DFT results

According to PET-OMat-S (machine-learned potential), Ag3Y2LaMg3 in Amm2, orthorhombic has a polycrystalline shear modulus in the Voigt-Reuss-Hill approximation of 9.70 GPa, a Young's modulus (Voigt–Reuss–Hill average) of 27.32 GPa, a frequency of the highest optical mode at Γ in the computed cell of 227.6 cm-1, a mixing enthalpy with respect to P-62m MgLaAg and P-62m MgYAg of 5.649 meV per atom, a Voigt-Reuss-Hill Poisson ratio ν_VRH of 0.408 and a polycrystalline longitudinal elastic wave velocity v_l of 3.424 km/s. At the DFT-PBEsol level, the (311) surface of L12 MnPt3 in Pm-3m (7.0 Å film) shows a surface energy of 2.4 J m-2. At the DFT-PBEsol level, Fe incorporated on the Ni sublattice (FeNi) in γ′-AlNi3 in Pm-3m, cubic (site fraction 1/24) shows a density of electronic states g(E) within roughly 0.4 eV on either side of the Fermi level of 0.903 states/eV per atom, a spin polarisation in the vicinity of the Fermi level of -25.44 %, a net μ_spin per cell of 7.822 μ_B and a largest atomic spin magnetic moment of 2.632 μ_B. At the DFT-PBEsol level, CuRu (11-20) in P-6m2, hexagonal (5.2-Å-thick slab) shows a density of electronic states g(E) within roughly 0.2 eV on either side of the Fermi level of 1.299 states/eV per atom. At the r2SCAN+D3(BJ)-ATM level, InAlS3 in C2/m shows a formation energy per atom of -1.0 eV per atom. At the DFT-r2SCAN level, a neutral missing Ir atom (VIr) in ZnIr2Sr in R-3m, rhombohedral (supercell size: 32 atoms) shows a mean radial displacement of the defect's first coordination shell (positive outward) of -0.069 Å and a maximum change in position of a host atom of 0.260 Å. According to SevenNet-0 (machine-learned potential), Ni2Co2Ir4Al3Sc5 in Pm, monoclinic has a polycrystalline shear modulus in the Voigt-Reuss-Hill approximation of 26.80 GPa, a Young's modulus (Voigt–Reuss–Hill average) of 76.23 GPa, a frequency of the highest optical mode at Γ in the computed cell of 282.6 cm-1, a Voigt-Reuss-Hill Poisson ratio ν_VRH of 0.422, a polycrystalline longitudinal elastic wave velocity v_l of 4.688 km/s and a polycrystalline transverse sound velocity of 1.720 km/s. According to DFT-PBEsol, NiZn2Al6 in P-62m has a lowest ω_opt(Γ) (< 0 if imaginary) of 85.84 cm-1.